Calculated properties

crystal & space group & theory & volume [Å³ per atom] \\
\hline
manganese platinum bromide (MnPtBr6) & R-3, #148 & PBEsol & 25.0 \\